First-principles data

RPBE//rev-vdW-DF2 gives SiH3SiHSiH3 adsorbed on Si-terminated CoSi2(111) precovered with 3.6 CO per nm² (1.12 nm² cell) (remark: the same calculation in rev-vdW-DF2 missed its lab check on clean surfaces; an adsorbed state may be short-lived; a bond is so stretched that an adsorbate may be little more than its pieces) a change in adsorption energy relative to the clean surface (positive = weaker binding) of 0.90 eV.
DFT-HSE06 predicts that a Te-on-O substitution in alpha-alumina (total magnetic moment 0 μB for q = 0 and 1 μB for q = -1) (remark: one charge is never the lowest (negative U); such energies were too low in their lab check) has a vertical photoionization energy for electron emission from charge state -1 of 2.77 eV and a vertical emission energy for radiative capture of a hole by the defect in charge state -1 of 5.35 eV.